According to r²SCAN+rVV10 shifted to the HSE06 gap, AgN2Br (space group #38) has a refractive index at long wavelengths of 1.76, an electronic permittivity of 3.11, a refractive index at 589 nm of 1.82, a birefringence at long wavelengths of 0.299, a birefringence at 589 nm of 0.348 and a Abbe number of 17.
At the r²SCAN shifted to the HSE06 gap level, Sm4Si2O7Se3 (space group #141) shows a refractive index at long wavelengths of 2.28, an electronic permittivity of 5.18, a refractive index at 589 nm of 2.38, a birefringence at long wavelengths of 0.009, a birefringence at 589 nm of 0.007 and a Abbe number of 16.
According to r²SCAN+rVV10 shifted to the HSE06 gap, KGdS2 (space group R-3m) has a refractive index at long wavelengths of 2.18, an electronic permittivity of 4.76, a refractive index at 589 nm of 2.29, a birefringence at long wavelengths of 0.115, a birefringence at 589 nm of 0.148 and a Abbe number of 14.
At the r²SCAN shifted to the HSE06 gap level, Ce2CaS2F4 (space group #139) shows a refractive index at long wavelengths of 2.05, an electronic permittivity of 4.20, a refractive index at 589 nm of 2.25, a birefringence at long wavelengths of 0.219, a birefringence at 589 nm of 0.600 and an onset of direct absorption at 1 per μm of 2.19 eV.
At the r²SCAN+rVV10 shifted to the HSE06 gap level, C8H2Cl2N2O2 (space group #62) shows a refractive index at long wavelengths of 1.89, an electronic permittivity of 3.57, a refractive index at 589 nm of 2.01, a birefringence at long wavelengths of 0.610, a birefringence at 589 nm of 0.770 and a Abbe number of 7.4.
At the r²SCAN+rVV10 shifted to the HSE06 gap level, PaSc2Tl2S6 (space group #12) shows a refractive index at long wavelengths of 2.50, an electronic permittivity of 6.24, a refractive index at 589 nm of 2.38, a birefringence at long wavelengths of 0.086, a birefringence at 589 nm of 0.175 and an onset of direct absorption at 1 per μm of 1.70 eV.
At the r²SCAN+rVV10 shifted to the HSE06 gap level, C10H10Br4Cl2CuN2 (space group C2/c) shows a refractive index at long wavelengths of 1.80, an electronic permittivity of 3.24, a refractive index at 589 nm of 1.91, a birefringence at long wavelengths of 0.150, a birefringence at 589 nm of 0.134 and an onset of direct absorption at 1 per μm of 2.25 eV.
According to r²SCAN+rVV10 shifted to the HSE06 gap, Cd2Mg2RbAs3 (space group #166) has a refractive index at long wavelengths of 3.01, an electronic permittivity of 9.09, a refractive index at 589 nm of 3.28, a birefringence at long wavelengths of 0.289, a birefringence at 589 nm of 0.040 and an onset of direct absorption at 1 per μm of 0.90 eV.